Calculated properties

crystal, symmetry, case, functional, result
Fe₂Ca₂O₇, "Imma, No. 74", at a temperature of 300 K, r2SCAN+U, lattice thermal conductivity (a) 3.6 W/(m K); lattice thermal conductivity (b) 3.3 W/(m K); lattice thermal conductivity (c) 2.4 W/(m K)
SbO₂F, "C2/c, No. 15", at a temperature of 600 K, r2SCAN, lattice thermal conductivity 9.4 W/(m K); isotopically pure lattice thermal conductivity 9.5 W/(m K); lattice thermal conductivity in 100 nm grains 7.0 W/(m K); lattice thermal diffusivity 3.1 mm²/s; isochoric heat capacity 3.03 MJ/(m³ K); heat capacity weighted anharmonic linewidth percent of frequency 3.3